DFT results

gaseous MoCl4(OtBu)⁺, singlet, rearranged, cation of: (tert-butoxo)tetrachloromolybdenum by ωB97X-D3(BJ) => shortest d(Mo–Cl) 2.189 Å, Mo-O internuclear distance 1.624 Å